First-principles data

SnZrMg₂O₆ (R3) by r2SCAN (remark: signs depend on the cell's orientation) => piezo constant e11 -0.04 C m⁻², piezo constant e14 -0.02 C m⁻², piezo constant e15 0.32 C m⁻², piezo constant e22 0.28 C m⁻², piezo constant e31 -0.51 C m⁻², piezo constant e33 -0.60 C m⁻²
AlPS4 (P-42c) by r²SCAN+rVV10 and r²SCAN (remark: signs depend on the cell's orientation) => piezo constant e14 0.00 C m⁻², piezo constant e36 -0.03 C m⁻²
AlNiBi₂O₆ (R3) by r²SCAN+U and HSE06 (remark: signs depend on the cell's orientation) => piezo constant e11 -0.33 C m⁻², piezo constant e14 -0.21 C m⁻², piezo constant e15 1.25 C m⁻², piezo constant e22 0.32 C m⁻², piezo constant e31 1.65 C m⁻², piezo constant e33 2.15 C m⁻²
RbVO2(SO4)·3H2O (P21) by r2SCAN (remark: signs depend on the cell's orientation) => piezo constant e14 0.04 C m⁻², piezo constant e16 -0.16 C m⁻², piezo constant e21 -0.03 C m⁻², piezo constant e22 -0.18 C m⁻², piezo constant e23 -0.21 C m⁻², piezo constant e25 0.06 C m⁻²
MoNa₃O₃F₃ (R3) by r2SCAN (remark: signs depend on the cell's orientation) => piezo constant e11 -0.01 C m⁻², piezo constant e14 0.01 C m⁻², piezo constant e15 0.20 C m⁻², piezo constant e22 0.03 C m⁻², piezo constant e31 0.05 C m⁻², piezo constant e33 0.48 C m⁻²
Cu2MgSiSe4 (I-42m) by r2SCAN (remark: signs depend on the cell's orientation) => piezo constant e14 -0.10 C m⁻², piezo constant e36 -0.16 C m⁻²
Zn3In2S6 (P3m1) by r²SCAN+rVV10 and r²SCAN (remark: signs depend on the cell's orientation) => piezo constant e15 -0.12 C m⁻², piezo constant e22 -0.04 C m⁻², piezo constant e31 -0.22 C m⁻², piezo constant e33 -0.79 C m⁻²
Sr₃GeSe₄ (Pmn2₁) by r²SCAN+rVV10 and r²SCAN (remark: signs depend on the cell's orientation) => piezo constant e15 -2.27 C m⁻², piezo constant e24 0.10 C m⁻², piezo constant e31 -0.16 C m⁻², piezo constant e32 -0.04 C m⁻², piezo constant e33 -0.03 C m⁻²
BiTeO₄ (Cc) by r2SCAN (remark: signs depend on the cell's orientation) => piezo constant e11 0.83 C m⁻², piezo constant e12 -0.02 C m⁻², piezo constant e13 -3.71 C m⁻², piezo constant e15 -0.88 C m⁻², piezo constant e24 0.49 C m⁻², piezo constant e26 0.06 C m⁻²
zinc iodate (P2₁) by r2SCAN (remark: signs depend on the cell's orientation) => piezo constant e14 -0.08 C m⁻², piezo constant e16 -0.73 C m⁻², piezo constant e21 -0.73 C m⁻², piezo constant e22 -1.06 C m⁻², piezo constant e23 -0.88 C m⁻², piezo constant e25 -0.07 C m⁻²
ordered ZnSnAs₁.₅P₀.₅ (C2) by r²SCAN+rVV10 and r²SCAN (remark: signs depend on the cell's orientation) => piezo constant e14 -0.02 C m⁻², piezo constant e16 0.04 C m⁻², piezo constant e21 0.07 C m⁻², piezo constant e22 0.02 C m⁻², piezo constant e23 0.01 C m⁻², piezo constant e25 -0.04 C m⁻²
SnZnBaF₆ (P3) by r2SCAN (remark: signs depend on the cell's orientation) => piezo constant e11 1.15 C m⁻², piezo constant e14 0.35 C m⁻², piezo constant e15 -0.31 C m⁻², piezo constant e22 0.42 C m⁻², piezo constant e31 -0.34 C m⁻², piezo constant e33 -0.76 C m⁻²
NbMnLaBaO₆ (P1) by r²SCAN+U and HSE06 (remark: signs depend on the cell's orientation) => piezo constant e31 -0.06 C m⁻², piezo constant e32 -0.39 C m⁻², piezo constant e33 -1.24 C m⁻², piezo constant e34 0.48 C m⁻², piezo constant e35 -0.04 C m⁻², piezo constant e36 0.09 C m⁻²
CuH₁₀C₁₀P₂O₂I (C2) by r²SCAN+rVV10 and r²SCAN (remark: signs depend on the cell's orientation) => piezo constant e34 -0.02 C m⁻², piezo constant e36 0.02 C m⁻²
Cr₄OF₁₁ (P1) by r²SCAN+U and HSE06 (remark: signs depend on the cell's orientation) => piezo constant e11 -0.02 C m⁻², piezo constant e12 0.01 C m⁻², piezo constant e13 -0.04 C m⁻², piezo constant e14 0.03 C m⁻², piezo constant e15 0.00 C m⁻², piezo constant e16 0.01 C m⁻²
indium monosulfide (R3m) by r²SCAN+rVV10 and r²SCAN (remark: signs depend on the cell's orientation) => piezo constant e15 0.04 C m⁻², piezo constant e22 0.00 C m⁻², piezo constant e31 0.03 C m⁻², piezo constant e33 -0.02 C m⁻²
Ho3CuSiS7 (P63) by r2SCAN (remark: signs depend on the cell's orientation) => piezo constant e14 -0.08 C m⁻², piezo constant e15 -0.31 C m⁻², piezo constant e31 -0.42 C m⁻², piezo constant e33 1.65 C m⁻²
Zn2InSbO6 (R3) by r2SCAN (remark: signs depend on the cell's orientation) => piezo constant e11 -0.32 C m⁻², piezo constant e14 -0.05 C m⁻², piezo constant e15 -0.36 C m⁻², piezo constant e22 0.02 C m⁻², piezo constant e31 -0.89 C m⁻², piezo constant e33 -0.56 C m⁻²
CuLuS₂ (P3m1) by r2SCAN (remark: signs depend on the cell's orientation) => piezo constant e15 -0.23 C m⁻², piezo constant e22 0.30 C m⁻², piezo constant e31 -0.10 C m⁻², piezo constant e33 -0.10 C m⁻²
BiIrSe (P213) by r2SCAN (remark: signs depend on the cell's orientation) => piezo constant e14 -0.10 C m⁻²
GaAg₂BS₄ (I4̄) by r2SCAN (remark: signs depend on the cell's orientation) => piezo constant e14 0.38 C m⁻², piezo constant e15 -0.03 C m⁻², piezo constant e31 -0.12 C m⁻², piezo constant e36 0.02 C m⁻²
SnPF₇ (P1) by r²SCAN+rVV10 and r²SCAN (remark: signs depend on the cell's orientation) => piezo constant e11 -0.95 C m⁻², piezo constant e12 -0.18 C m⁻², piezo constant e13 -0.17 C m⁻², piezo constant e14 0.07 C m⁻², piezo constant e15 0.14 C m⁻², piezo constant e16 -0.11 C m⁻²
CaSr₂P₄ (Fdd2) by r²SCAN+rVV10 and r²SCAN (remark: signs depend on the cell's orientation) => piezo constant e15 0.11 C m⁻², piezo constant e24 0.07 C m⁻², piezo constant e31 0.09 C m⁻², piezo constant e32 0.09 C m⁻², piezo constant e33 -0.04 C m⁻²
ordered Ba₀.₅Sr₀.₅Te₀.₅Se₀.₅ (R3m) by r²SCAN+rVV10 and r²SCAN (remark: signs depend on the cell's orientation) => piezo constant e15 0.04 C m⁻², piezo constant e22 -0.04 C m⁻², piezo constant e31 0.05 C m⁻², piezo constant e33 -0.01 C m⁻²